Q: What does r2SCAN+D3(BJ)-ATM give for Na substituting for Nb in wolframite-type ScNbO4 (space group P2/c) (1 in 4)?
A: The substitution energy is 12.9 eV.

Task: estimate the PET-OMAD-S (machine-learned potential) result for the (0 0 1) face of Ba1 In2 Rh1 (space group No. 63) (slab thickness = 16.0 Å).
Answer: surface energy 0.8 J/m²

Q: What does PBEsol give for a sheet of TiSn2TaS8?
A: The density of states within about 0.4 eV of the Fermi level is 0.231 states/eV per atom.

Q: What does SevenNet-0 (machine-learned potential) give for a neutral gallium-on-zirconium antisite defect (Ga$_{Zr}$) (6-fold site) in C3 Ga1 Zr4 (space group No. 194) (48-atom supercell, referenced to the pure elements)?
A: The formation energy is 4.1 eV.

Q: What does vdW-DF2 give for purple plague (AuAl$_2$)?
A: The density of states within about 0.2 eV of the Fermi level is 0.307 states/eV per atom and the mean Fermi velocity is 10.86 10⁵ m/s.

Q: What does GFN1-xTB (tight binding) give for a neutral S vacancy (site 7 of 7) in TiMo3S7Se (space group Pm) (24-atom cell) (remark: doubtful: it relaxed to a cell whose proportions differ from the given one's by over 8%)?
A: The density of states within about 0.4 eV of the Fermi level is 0.476 states/eV per atom.

Q: What does PBEsol+DMFT give for hexagonal Ti$_3$Sn?
A: The largest lasting moment of a d shell in the paramagnet is 0.264 μB and the largest instantaneous moment of a d shell is 1.692 μB.

Task: estimate the PBEsol result for Mo3 Nb2 (space group No. 123).
Answer: elastic constant C33 423.1 GPa, elastic constant C44 78.98 GPa, Poisson's ratio (Hill average) 0.318, longitudinal speed of sound in a polycrystal 6.202 km/s, transverse speed of sound in a polycrystal 3.206 km/s and elastic Debye temperature 422.9 K
In the lab, Nb0.4Mo0.6 (alloy, bcc, Im-3m) shows a Debye temperature of 429 K (calorimetric).

Task: estimate the HSE06 result for Ta substituting for Bi in rhombohedral BiFeO3 (space group R3c) (1 in 8).
Answer: substitution energy -3.0 eV

Q: What does PBEsol give for the neutral platinum self-interstitial (Pt$_{i}$) in Pt4 Sc2 Si3 Zn1 (space group No. 115) (30-atom supercell, referenced to the pure elements)?
A: The formation energy is 0.3 eV.

Q: What does PBEsol+SOC give for the (0 0 1) face of NaCl-type neptunium nitride (slab thickness = 4.8 Å)?
A: The work function is 3.1 eV.

Task: estimate the PBEsol result for aluminum-site mercury (Hg$_{Al}$) (5-fold site) in Ag1 Al3 Au4 Ca2 (space group No. 21) (site fraction 1/9).
Answer: substitution energy 0.8 eV

Q: What does HSE12s give for titanium-site scandium (Sc$_{Ti}$) in L12 TiPd$_3$ (site fraction 1/8) (remark: doubtful: the k-mesh, or the interpolation on it, may be too coarse)?
A: The density of states within about 0.4 eV of the Fermi level is 0.172 states/eV per atom.

Task: estimate the HSE06 result for a neutral iodine-site vacancy (V$_{I}$) (site 2 of 4) in Al1 I4 Tl1 (space group No. 14) (24-atom supercell, referenced to the pure elements).
Answer: formation energy 2.7 eV

Q: What does r2SCAN give for nitrogen-site oxygen (O$_{N}$) in Hf1 N2 Sc1 (space group No. 194) (site fraction 1/16)?
A: The density of states within about 0.4 eV of the Fermi level is 0.282 states/eV per atom.

Q: What does r2SCAN give for Ca1 Ge2 O9 Sn2 (space group No. 5)?
A: The energy of mixing from CaGe4O9 and CaSn4O9 in the C2 structure is 50.31 meV/atom.

Task: estimate the vdW-DF-cx result for the (10$\bar{1}$0) face of Al3 Au2 Hf3 Rh1 (space group No. 189) (slab thickness = 17.3 Å).
Answer: calculated band gap 0.0 eV

Q: What does PBEsol give for H substituting for O (6-fold site) in tetragonal SrTiO3 (space group I4/mcm) (1 in 24)?
A: The substitution energy is 4.0 eV.

Task: estimate the HSE06 result for Bi2 Cs1 F7 (space group No. 65).
Answer: calculated band gap 4.9 eV

Q: What does HSE06 give for the (11$\bar{2}$0) face of Ag3 Co1 Cu2 (space group No. 156) (slab thickness = 8.2 Å)?
A: The work function is 4.1 eV.

Q: What does MACE-MPA-0 (machine-learned potential) give for a neutral Al vacancy (site 1 of 2) in PdAl3 (space group Pnma) (32-atom cell, Pd-rich)?
A: The formation energy is 0.5 eV.

Q: What does r2SCAN give for the (100) surface of SrLaNiO4 (space group I4mm) (9.5 Å film)?
A: The density of states within about 0.2 eV of the Fermi level is 0.163 states/eV per atom and the largest spin moment on one atom is 1.306 μB.

Task: estimate the r2SCAN result for MgZrGa6 (space group P4/mmm).
Answer: density of states within about 0.4 eV of the Fermi level 0.336 states/eV per atom

Task: estimate the MACE-MPA-0 (machine-learned potential) result for La1 Ni10 Sc8 Y1 (space group No. 139).
Answer: transverse speed of sound in a polycrystal 2.562 km/s and elastic Debye temperature 333.4 K